Calculated properties

Q: What does DFT-r2SCAN give for the BeSr2P2(100) surface (Cmc21) (5.9 Å thick)?
A: The surface energy is 0.85 J/m2.

Task: estimate the rev-vdW-DF2 result for GaZnBa (P63/mmc).
Answer: density of states within about 0.2 eV of the Fermi level 0.830 states/eV per atom

Q: What does HISS give for the point defect W_Mo in Mo2MgSi2 (P4/mbm) (1 out of 12)?
A: The density of states within about 0.4 eV of the Fermi level is 0.062 states/eV per atom.

Task: estimate the DFT (LDA) result for a neutral Hg vacancy in Be2CdHgTe4 (I-4) (40-atom cell).
Answer: theoretical widest gap near the Fermi level 1.262 eV and theoretical gap between filled and empty levels 0.000 eV